First-principles data

Calculations on Ta₂Te₄O₁₃ [Pc, monoclinic] with TASK yield a calculated direct–fundamental bandgap difference (TASK) of 0.04 eV.
With TASK, we obtain for Ce₂ThO₆ [Immm, orthorhombic] a calculated direct–fundamental bandgap difference (TASK) of 0.06 eV.
With TASK, we obtain for MgAl₂Te₄ [I-4, tetragonal] a calculated direct–fundamental bandgap difference (TASK) of 0.02 eV.
Calculations on Ca₃Al₃N₅ [P-1, triclinic] with TASK yield a calculated direct–fundamental bandgap difference (TASK) of 0.01 eV.
Calculations on Mg₂CdZnSe₄ [I-42m, tetragonal] with TASK yield a calculated direct–fundamental bandgap difference (TASK) of 0.00 eV.
With TASK, we obtain for CsMgI₃ [P6₃/mmc, hexagonal] a calculated direct–fundamental bandgap difference (TASK) of 0.10 eV.
With TASK, we obtain for AgInTe₂ [I-42d, tetragonal] a calculated direct–fundamental bandgap difference (TASK) of 0.00 eV.
With TASK, we obtain for Ge2SeS [Pmc21] a calculated direct–fundamental bandgap difference (TASK) of 0.04 eV.